Simulation summary

[BEEF-vdW] Mo₂Zn₂C (molybdenum zinc carbide) (P6₃/mmc, no. 194): formation energy = 0.04 eV/atom
[TM] CaCo₂Ge₂ (calcium cobalt germanide) (I4/mmm, no. 139): formation energy = -0.49 eV/atom
[DFT-LDA] intermetallic ZrTiPt (Imma, no. 74) (remark: doubtful: it includes the strain energy of another functional's geometry): formation energy = -0.77 eV/atom
[LAK] GaAl₄N₂As₃ (I-4m2, no. 119) (remark: doubtful: it includes the strain energy of another functional's geometry): formation energy = -0.55 eV/atom
[PET-MAD-S 1.6 (machine-learned potential)] intermetallic LaAgZnAl₂ (I-4m2, no. 119): formation energy = -0.43 eV/atom
[DFT-LDA] BaAuO₂ (barium gold oxide) (P6₃/mmc, no. 194) (remark: doubtful: it includes the strain energy of another functional's geometry): formation energy = -1.60 eV/atom
[WC] Y₃AlSb₄ (yttrium aluminum antimonide) (R3m, no. 160): formation energy = -0.40 eV/atom
[r2SCAN meta-GGA] intermetallic ZrZnInAl (Pmmm, no. 47): formation energy = -0.41 eV/atom